Simulation summary

Ru(PhEt)(chd) adsorbed on Ru(10-11) (PhEt: ethylbenzene, chd: 1,3-cyclohexadiene) was studied in detailed balance with unit sticking on r2SCAN+rVV10//rev-vdW-DF2 (remark: the same calculation in rev-vdW-DF2 missed its lab check on binding energies), where its log10(k$_{des}$/s⁻¹) at 200 °C equals -9.0, its log10(k$_{des}$/s⁻¹) at 300 °C equals -4.3 and its log10(k$_{des}$/s⁻¹) at 400 °C equals -1.0.
Within detailed balance with unit sticking on optB88-vdW//rev-vdW-DF2, the cyclo[C(CH$_3$)(SiI$_3$)CHCHCHCH] ring adsorbed on Si-terminated PtSi(011) (b < a < c setting) (remark: the same calculation in rev-vdW-DF2 missed its lab check on binding energies) is found to have a log10(k$_{des}$/s⁻¹) at 200 °C of 0.4, a log10(k$_{des}$/s⁻¹) at 300 °C of 3.8 and a log10(k$_{des}$/s⁻¹) at 400 °C of 6.1.
Within detailed balance with unit sticking on r2SCAN+rVV10//rev-vdW-DF2, Al/Rh-terminated RhAl(110) with adsorbed CH$_3$C(CH$_2$)CH$_3$ (remark: the same calculation in rev-vdW-DF2 missed its lab check on binding energies) is found to have a log10(k$_{des}$/s⁻¹) at 200 °C of 6.3, a log10(k$_{des}$/s⁻¹) at 300 °C of 8.1 and a log10(k$_{des}$/s⁻¹) at 400 °C of 9.4.
SiCl$_2$F$_2$ adsorbed on the Si-terminated Mo$_5$Si$_3$(110) surface was studied in detailed balance with unit sticking on rev-vdW-DF2 (remark: this method missed its lab check on binding energies), where its log10(k$_{des}$/s⁻¹) at 200 °C equals 13.0, its log10(k$_{des}$/s⁻¹) at 300 °C equals 13.5 and its log10(k$_{des}$/s⁻¹) at 400 °C equals 13.7.
Al(CH$_3$)$_2$Br adsorbed on the Al-terminated Al$_3$Ti(110) surface was studied in detailed balance with unit sticking on optB88-vdW//rev-vdW-DF2 (remark: the same calculation in rev-vdW-DF2 missed its lab check on binding energies; an adsorbate has partly split; some starts fell apart, so it may be short-lived), where its log10(k$_{des}$/s⁻¹) at 200 °C equals 5.7, its log10(k$_{des}$/s⁻¹) at 300 °C equals 7.7 and its log10(k$_{des}$/s⁻¹) at 400 °C equals 9.1.
Within detailed balance with unit sticking on optB88-vdW//rev-vdW-DF2, the MoOBr$_3$/Mo(110) adsorption system (remark: the same calculation in rev-vdW-DF2 missed its lab check on binding energies) is found to have a log10(k$_{des}$/s⁻¹) at 200 °C of -42.0, a log10(k$_{des}$/s⁻¹) at 300 °C of -31.4 and a log10(k$_{des}$/s⁻¹) at 400 °C of -23.9.
SiH3F adsorbed on Mo/Si-terminated tetragonal MoSi2(110) was studied in detailed balance with unit sticking on r2SCAN+rVV10//rev-vdW-DF2 (remark: the same calculation in rev-vdW-DF2 missed its lab check on binding energies), where its log10(k$_{des}$/s⁻¹) at 200 °C equals 0.3, its log10(k$_{des}$/s⁻¹) at 300 °C equals 3.0 and its log10(k$_{des}$/s⁻¹) at 400 °C equals 4.9.
Within detailed balance with unit sticking on r2SCAN+rVV10//rev-vdW-DF2, the SiCl$_4$/Ir(111) adsorption system (remark: the same calculation in rev-vdW-DF2 missed its lab check on binding energies) is found to have a log10(k$_{des}$/s⁻¹) at 200 °C of 9.3, a log10(k$_{des}$/s⁻¹) at 300 °C of 10.3 and a log10(k$_{des}$/s⁻¹) at 400 °C of 11.0.
Within detailed balance with unit sticking on RPBE//rev-vdW-DF2, Ni/Si-terminated NiSi(111) with adsorbed NiCl$_2$ (remark: the same calculation in rev-vdW-DF2 missed its lab check on binding energies) is found to have a log10(k$_{des}$/s⁻¹) at 200 °C of -13.6, a log10(k$_{des}$/s⁻¹) at 300 °C of -8.3 and a log10(k$_{des}$/s⁻¹) at 400 °C of -4.6.
Within detailed balance with unit sticking on RPBE//rev-vdW-DF2, SiF$_2$I$_2$ adsorbed on the Si-terminated Mo$_3$Si(110) surface (remark: the same calculation in rev-vdW-DF2 missed its lab check on binding energies; some starts fell apart, so it may be short-lived) is found to have a log10(k$_{des}$/s⁻¹) at 200 °C of 12.2, a log10(k$_{des}$/s⁻¹) at 300 °C of 13.0 and a log10(k$_{des}$/s⁻¹) at 400 °C of 13.5.
the CH$_3$CHCH$_2$/Cu(111) adsorption system was studied in detailed balance with unit sticking on rev-vdW-DF2 (remark: this method missed its lab check on binding energies), where its log10(k$_{des}$/s⁻¹) at 200 °C equals 12.2, its log10(k$_{des}$/s⁻¹) at 300 °C equals 12.8 and its log10(k$_{des}$/s⁻¹) at 400 °C equals 13.3.
Within detailed balance with unit sticking on RPBE//rev-vdW-DF2, the BH$_2$F/W(110) adsorption system (remark: the same calculation in rev-vdW-DF2 missed its lab check on binding energies) is found to have a log10(k$_{des}$/s⁻¹) at 200 °C of -1.1, a log10(k$_{des}$/s⁻¹) at 300 °C of 2.0 and a log10(k$_{des}$/s⁻¹) at 400 °C of 4.2.
CH3F adsorbed on Rh(111) was studied in detailed balance with unit sticking on r2SCAN+rVV10//rev-vdW-DF2 (remark: the same calculation in rev-vdW-DF2 missed its lab check on binding energies; the slab's lower magnetic state isn't used), where its log10(k$_{des}$/s⁻¹) at 200 °C equals 10.9, its log10(k$_{des}$/s⁻¹) at 300 °C equals 11.4 and its log10(k$_{des}$/s⁻¹) at 400 °C equals 11.7.
SiHCl$_3$ adsorbed on the silicon-terminated (021) face of the C49 polymorph of TiSi$_2$ (a axis shortest, b axis longest) was studied in detailed balance with unit sticking on rev-vdW-DF2 (remark: this method missed its lab check on binding energies), where its log10(k$_{des}$/s⁻¹) at 200 °C equals 12.9, its log10(k$_{des}$/s⁻¹) at 300 °C equals 13.3 and its log10(k$_{des}$/s⁻¹) at 400 °C equals 13.6.
Within detailed balance with unit sticking on r2SCAN+rVV10//rev-vdW-DF2, [AlF(N(CH$_3$)$_2$)2] adsorbed on Al$_3$Ta(110) terminated by a layer of Al atoms (remark: the same calculation in rev-vdW-DF2 missed its lab check on binding energies) is found to have a log10(k$_{des}$/s⁻¹) at 200 °C of -15.2, a log10(k$_{des}$/s⁻¹) at 300 °C of -9.1 and a log10(k$_{des}$/s⁻¹) at 400 °C of -4.8.
(CH3)3CNH2 adsorbed on Co(0001) was studied in detailed balance with unit sticking on optB88-vdW//rev-vdW-DF2 (remark: the same calculation in rev-vdW-DF2 missed its lab check on binding energies), where its log10(k$_{des}$/s⁻¹) at 200 °C equals 5.0, its log10(k$_{des}$/s⁻¹) at 300 °C equals 7.1 and its log10(k$_{des}$/s⁻¹) at 400 °C equals 8.5.
Within detailed balance with unit sticking on optB88-vdW//rev-vdW-DF2, Ni(111) with adsorbed cyclo-CH(CH$_2$CH$_3$)CH$_2$CH$_2$CH$_2$CH$_2$ (remark: the same calculation in rev-vdW-DF2 missed its lab check on binding energies) is found to have a log10(k$_{des}$/s⁻¹) at 200 °C of 7.4, a log10(k$_{des}$/s⁻¹) at 300 °C of 8.9 and a log10(k$_{des}$/s⁻¹) at 400 °C of 10.0.